| formula | space group | system | theory | magnetic-ion character at the poorer band edge in DMFT, set to 0 if gapless or if a wide band determines the gap [%] | DMFT average long-lived local moment per Mn atom [μB] |
|---|---|---|---|---|---|
| MnSO4 | I4_1/amd | double counting: following, kelvin: 600 | PBEsol+DMFT at 600 K | 0.0 | 4.9 |